Compound	System	Functional	Remark	Result
amorphous SiO2 with 4.1 OH per nm²	reaction [C6H5O]* + MoO2Cl2 → Cl* + [C6H5O]MoO2Cl at a full inhibitor layer of phenol (bound by phenol + OH* → C6H5O* + H2O; 4.1 per nm²), 1.45 nm² cell, gas at 10 Pa	transition-state theory on r2SCAN+rVV10	not checked against measurements; one patch of a glass that a learned potential made; the slab has a lower form; with estimated vibrations	Arrhenius activation energy of the reaction from the adsorbed state at 400 °C 2.09 eV; log10 of the prefactor of the reaction from the adsorbed state in s⁻¹ at 400 °C 12.4; log10 k<sub>fwd</sub> (k<sub>fwd</sub> in s⁻¹, adsorbed reactant) at 400 °C -3.3; log10 of the reverse rate constant in s⁻¹ at 400 °C 4.8; log10 of the reaction probability per surface collision at 400 °C -17.1
(2×2)-O/Ru(0001) with 1/4 ML of O at hcp sites	reaction [C2H6N]* + Ru(EtCp)2 → EtCp* + [C2H6N]Ru(EtCp) (Ru(EtCp)2 = bis(ethylcyclopentadienyl)ruthenium) at a full inhibitor layer of (dimethylamino)trimethylsilane (bound by SiMe3(NMe2) → SiC3H9* + C2H6N*; 1.1 per nm²), 1.76 nm² slab cell, gas phase at 10 Pa	transition-state theory on optB88-vdW//r2SCAN+rVV10	not checked against measurements; a lower path may exist; a structure isn't fully relaxed; from a constrained structure, not a true saddle; with estimated vibrations	log10 k<sub>fwd</sub> (k<sub>fwd</sub> in s⁻¹, adsorbed reactant) at 250 °C -17.2
amorphous HfO<sub>2</sub> surface bearing 6.7 OH groups per nm²	reaction O-H* + Si3H8 → O-SiH2(SiH3)* + SiH4, 1.19 nm² slab cell, gas phase at 10 Pa	transition-state theory on rev-vdW-DF2//r2SCAN+rVV10	this method missed its lab check on sticking probabilities; one patch of a glass that a learned potential made; with estimated vibrations	log10 of net reaction events per site per second at 150 °C, disregarding competing reactions -8.3; log10 of net reaction events per site per second at 250 °C, disregarding competing reactions -7.2; log10 of net reaction events per site per second at 350 °C, disregarding competing reactions -6.4; log10 of net reaction events per site per second at 450 °C, disregarding competing reactions -5.8
bare (110) face of copper	HfCl4 adsorbed on a full inhibitor layer of aniline (bound by aniline → C6H6N* + ½ H2; 3.7 per nm²), less one molecule per cell,, 1.08 nm² periodic slab model	rev-vdW-DF2//r2SCAN+rVV10	not checked against measurements	energy of molecular adsorption, with negative values meaning bound -2.05 eV
w-CoO(0001) with a bridging OH density of 5.7 × 10¹⁴ cm⁻² (Co native oxide model)	MoO2Cl2 adsorbed on a full inhibitor layer of 3-hexyne (bound by hexyne + H* → C6H11*; 2.8 per nm²), less one molecule per cell,, 1.40 nm² periodic slab model	transition-state theory on HSE06-D3(BJ)//r2SCAN+rVV10	not checked against measurements; with estimated vibrations	Arrhenius E<sub>des</sub> for intact molecular desorption at 400 °C 1.98 eV; log10 k<sub>des</sub> (k<sub>des</sub> in s⁻¹) for desorption of the intact molecule at 250 °C -1.4; log10 k<sub>des</sub> (k<sub>des</sub> in s⁻¹) for desorption of the intact molecule at 400 °C 2.9; log10 k<sub>des</sub> (k<sub>des</sub> in s⁻¹) for desorption of the intact molecule at 550 °C 5.6
F-terminated TiN(111) (a full F monolayer on the sites of the next N layer)	tetrakis(dimethylamido)hafnium adsorbed, 0.93 nm² slab cell, gas phase at 10 Pa	transition-state theory on optB88-vdW//r2SCAN+rVV10	not checked against measurements	log10(θ) at adsorption-desorption equilibrium for the intact molecule, 250 °C, reactions ignored -7.8
bare (110) face of tungsten	reaction Hf(MeCp)2Me2 → C14H19Hf* + H* (by C-H scission; Hf(MeCp)2Me2 = dimethylbis(methylcyclopentadienyl)hafnium) at a full inhibitor layer of butanethiol (bound by BuSH → C4H9S* + ½ H2; 6.1 per nm²), less one molecule per cell,, 1.48 nm² periodic slab model	r2SCAN+rVV10	not checked against measurements; the reference layer relaxed to a lower form	ΔE‡ relative to the separated reactants 1.72 eV; ΔE‡ (from the adsorbed state) 2.38 eV; shift of the transition-state energy by the inhibitor, inhibited less uninhibited surface, each at its best site 4.32 eV
F-terminated amorphous Al<sub>2</sub>O<sub>3</sub> (7.2 F nm⁻²)	MoCl5 adsorbed, 1.11 nm² periodic slab model	transition-state theory on r2SCAN+rVV10	not checked against measurements; includes a rearrangement of the surface; one patch of a glass that a learned potential made; the adsorbed molecule has a nearly broken bond; the slab has a lower form	Arrhenius E<sub>des</sub> for intact molecular desorption at 250 °C 1.50 eV; log10 of the attempt frequency for molecular desorption in s⁻¹ at 250 °C 17.7; log10 k<sub>des</sub> (k<sub>des</sub> in s⁻¹) for desorption of the intact molecule at 150 °C -0.1; log10 k<sub>des</sub> (k<sub>des</sub> in s⁻¹) for desorption of the intact molecule at 250 °C 3.3; log10 k<sub>des</sub> (k<sub>des</sub> in s⁻¹) for desorption of the intact molecule at 350 °C 5.6; log10 k<sub>des</sub> (k<sub>des</sub> in s⁻¹) for desorption of the intact molecule at 450 °C 7.3
bare Rh(111)	inhibitor layer of (dimethylamino)trimethylsilane (bound by SiMe3(NMe2) → SiC5H14N* + ½ H2), 0.99 nm² cell	RPBE//r2SCAN+rVV10	r2SCAN+rVV10 missed its lab check on layers' densities and losses; its electronic state is in doubt	number of molecules per unit area at saturation (until sites run out or further molecules gain over 1.0 eV less than the first) 1.0 molecules per nm²
(2×1) oxygen-covered Mo(110) surface (½ ML in threefold sites)	reaction MoO2Cl2 → MoO2Cl* + Cl* at a full inhibitor layer of aniline (bound by aniline → C6H6N* + ½ H2; 3.9 per nm²), less one molecule per cell,, 1.82 nm² slab cell, gas phase at 10 Pa	transition-state theory on rev-vdW-DF2//r2SCAN+rVV10	not checked against measurements; a higher saddle may lie on the way; the inhibitors move aside, over an unknown barrier; the product can fall back, so it assumes a further step that takes 1 s; with estimated vibrations	log10 of net reaction events per site per second at 250 °C, disregarding competing reactions -5.5; log10 of net reaction events per site per second at 400 °C, disregarding competing reactions -6.6; log10 of net reaction events per site per second at 550 °C, disregarding competing reactions -8.1